Simulation summary

* Si0.5Ge0.5(100)-(2×1), with one H on each dimer atom versus amorphous SiO2 with 4.1 OH per nm², initial uptake of HfCl4 with no inhibitor, precursor at 10 Pa: transition-state theory on ωB97M-V//r²SCAN+rVV10 (no better than guessing on published processes) (remark: r2SCAN+rVV10 missed its lab check on sticking probabilities; first steps on ideal surfaces, not a film's selectivity; one patch of a glass that a learned potential made; the limits are for a further step that takes 1 s or no time; the slab has a lower form; this approach missed its lab check on selectivity) lower limit of log10 of the uptake rate on H-terminated SiGe over that on SiO2 (150 °C) -16.0, lower limit of log10 of the uptake rate on H-terminated SiGe over that on SiO2 (250 °C) -13.6, lower limit of log10 of the uptake rate on H-terminated SiGe over that on SiO2 (350 °C) -11.9, upper limit of log10 of the uptake rate on H-terminated SiGe over that on SiO2 (150 °C) -12.5, upper limit of log10 of the uptake rate on H-terminated SiGe over that on SiO2 (250 °C) -10.9, upper limit of log10 of the uptake rate on H-terminated SiGe over that on SiO2 (350 °C) -9.8